monoclinic Ga2O3, In–Zn complex (In_Ga–Zn_Ga), charge 0, spin 1/2, on the Ga site with 4 O at a mean 1.84 Å and the Ga site with 6 O at a mean 2.00 Å, about Cs symmetry, nucleus: In with 6 O at 2.07 to 2.20 Å, part of the defect, 3.7 Å from the atom with the most spin; HSE; quadrupole coupling eQVzz/h of ¹¹⁵In: 123 MHz; field-gradient asymmetry η: 0.28; net spin on the atom (in its Voronoi cell): 0.000 electrons
bixbyite In2O3 (Ia-3, #206), Ga–N complex (Ga_In–N_O), charge 0, spin 1/2, on the In site with 6 O at a mean 2.19 Å, about C1 symmetry, nucleus: In with 6 O at 2.13 to 2.23 Å, 4.19 Å from the atom with the most spin; r2SCAN on HSE06 geometries (remark: the sign means little, as η is near 1); quadrupole coupling eQVzz/h of ¹¹⁵In: 99.6 MHz
InGaZnO4 (P2/m, #10), O vacancy, Ga and Zn ordered in rows, charge +1, spin 1/2, on the O site with 3 In and 1 Zn at a mean 2.12 Å, about Cs symmetry, nucleus: In with 5 O at 2.12 to 2.20 Å, with the most spin; PBEsol on HSE06 geometries (remark: this charge is never the stable one); quadrupole coupling eQVzz/h of ¹¹⁵In: 175 MHz; net spin on the atom (in its Voronoi cell): 0.115 electrons
monoclinic HfO2 (P21/c, #14), In–Nb complex (In_Hf–Nb_Hf), charge +1, spin 1/2, about C1 symmetry, nucleus: In with 7 O at 2.09 to 2.34 Å, part of the defect, 2.21 Å from the atom with the most spin; HSE; quadrupole coupling eQVzz/h of ¹¹⁵In: 109 MHz; field-gradient asymmetry η: 0.69; net spin on the atom (in its Voronoi cell): -0.004 electrons; net s spin on the atom (in its PAW sphere): -0.003 electrons; net p spin on the atom (in its PAW sphere): -0.005 electrons